Calculated properties

| Crystal | Symmetry | Method | Re εr at 633 nm wavelength | ε2 at 633 nm |
|---|---|---|---|---|
| ScZr2Zn5 | I4/mmm | r2SCAN meta-GGA | 6.3 | 18 |
| LaMgSiH | P4/nmm | r2SCAN meta-GGA | 13 | 23 |
| NbFe₄P₂ | P4₂/mnm | r2SCAN meta-GGA | 3.1 | 23 |
| Tl3AuO6 | P-1 | r2SCAN meta-GGA | 9.3 | 3.0 |